[r2SCAN ΔSCF on r2SCAN+rVV10 geometries] α-cristobalite SiO2(101) surface with 4.9 single silanol groups per nm², Sb atom (in C2H5OSb; bonded to O, and to O of the surface) of the adsorbed product of the step O-Sb(OEt)2* + H → O-Sb(OEt)* + EtOH (earlier: Sb(OEt)3 binds at O-H and loses OEt as EtOH), surface concentration Γ = 0.61 nm⁻² (remark: not checked against measurements; the product may have lower forms; less sure, as electrons probably drifted into a level that the hole pulls down; about the mean of a spin-split line): core-level Sb 3d5/2 binding-energy shift (relative to Sb bonded to 3 O in gaseous Sb(OEt)3) = -0.27 eV, final-state (screening) part of the Sb 3d5/2 shift (relative to Sb bonded to 3 O in gaseous Sb(OEt)3) = -0.56 eV
[r2SCAN+rVV10] Mn monomer on Pt(111), no reaction with the surface (remark: this method missed its lab check; the program warned about an electronic state): adatom adsorption energy vs. free atom, sign chosen so that positive means bound = 4.27 eV